Calculated properties

SiO₂ (amorphous, OH surface density 4.1/nm²), etch step (*O)Si(OH)3 + HF(g) → *OH + SiF(OH)3(g) (HF breaking the last Si-O back bond; once the site has reacted with 2 H2O), Si site with initial Si-O bond lengths of 1.61, 1.61, 1.63 and 1.65 Å, cleavage of the 1.63 Å bond, 1.45 nm² surface cell
functional: transition-state theory on HSE06-D3(BJ)//r²SCAN+rVV10
remark: r2SCAN+rVV10 missed its lab check on barriers; one patch of a glass that a learned potential made; one site of one small amorphous model; the surface is metastable, as it has a lower form
log10 of the forward rate per vacant site (s⁻¹) from the gas at a reactant partial pressure of 1 Torr and 250 °C: -7.1
log10 of the forward rate per vacant site (s⁻¹) from the gas at a reactant partial pressure of 1 Torr and 600 °C: -3.4
log10 of the forward rate constant (s⁻¹) at 25 °C, starting from the adsorbed reactant: -14.2
log10 of the forward rate constant (s⁻¹) at 250 °C, starting from the adsorbed reactant: -3.1
log10 of the forward rate constant (s⁻¹) at 600 °C, starting from the adsorbed reactant: 2.8